Computed values

## tetragonal PtTa2Ti (No. 131)
r2SCAN results
formation energy: -0.57 eV/atom

## LaBr2Cl (P21/m)
r2SCAN+rVV10 results
formation energy: -2.49 eV/atom

## rhombohedral SnZn3Y4 (No. 166)
r2SCAN results
formation energy: -0.49 eV/atom

## monoclinic Pd4TiHf2As4 (No. 6)
r2SCAN results
formation energy: -0.81 eV/atom

## monoclinic TcIBr3 (No. 9)
r2SCAN+rVV10 results
formation energy: -0.47 eV/atom

## orthorhombic CrGaNiO4 (No. 74)
r2SCAN+U results
formation energy: -2.02 eV/atom

## orthorhombic IrPtNaO4 (No. 74)
r2SCAN results
formation energy: -0.97 eV/atom

## monoclinic PaHoBa2Sb4 (No. 10)
r2SCAN+rVV10 results
formation energy: -1.14 eV/atom

## orthorhombic ZnLiP3O9 (No. 19)
r2SCAN results
formation energy: -2.31 eV/atom

## BaSrAs (P21/m)
r2SCAN+rVV10 results
formation energy: -1.06 eV/atom

## cubic GaPdRhNi (No. 216)
r2SCAN results
formation energy: -0.38 eV/atom

## Cu2Al3 (R-3m)
r2SCAN results
formation energy: -0.10 eV/atom

## rhombohedral Ti4MnSe8 (No. 166)
r2SCAN results
formation energy: -1.25 eV/atom

## tetragonal Pd4TiHf2Sb4 (No. 121)
r2SCAN results
formation energy: -0.72 eV/atom

## orthorhombic ZnRhZr (No. 63)
r2SCAN results
formation energy: -0.73 eV/atom

## CsK2BiI6 (R3)
r2SCAN+rVV10 results
formation energy: -1.20 eV/atom

## monoclinic CePb2RbBr8 (No. 10)
r2SCAN+U results
formation energy: -1.58 eV/atom

## tetragonal PaBr4F (No. 87)
r2SCAN+rVV10 results
formation energy: -2.04 eV/atom

## cubic AgCu2Sc (No. 225)
r2SCAN results
formation energy: -0.13 eV/atom

## AuZr4S8 (F-43m)
r2SCAN results
formation energy: -1.58 eV/atom

## monoclinic Bi2Pd5 (No. 12)
r2SCAN results
formation energy: -0.26 eV/atom

## tetragonal GaZn2Ir4Ge (No. 123)
r2SCAN results
formation energy: -0.33 eV/atom

## triclinic C16H14FeN2O4S (No. 2)
r2SCAN+rVV10 results
formation energy: -0.21 eV/atom

## orthorhombic ZnCo2Ti6 (No. 71)
r2SCAN results
formation energy: -0.13 eV/atom

## monoclinic Hg2TlCsF8 (No. 10)
r2SCAN results
formation energy: -1.95 eV/atom

## monoclinic InPt2Pd2 (No. 15)
r2SCAN results
formation energy: -0.35 eV/atom

## orthorhombic SnZr4C2 (No. 63)
r2SCAN results
formation energy: -0.79 eV/atom

## tetragonal Sn2Mg (No. 141)
r2SCAN results
formation energy: 0.01 eV/atom

## La3B2N5 (P21/c)
r2SCAN results
formation energy: -1.58 eV/atom

## orthorhombic Ir2Rh3La2B4 (No. 69)
r2SCAN results
formation energy: -0.77 eV/atom

## monoclinic Co3NiTe8 (No. 12)
r2SCAN+rVV10 results
formation energy: -0.20 eV/atom

## orthorhombic CsPH2 (No. 44)
r2SCAN+rVV10 results
formation energy: -0.37 eV/atom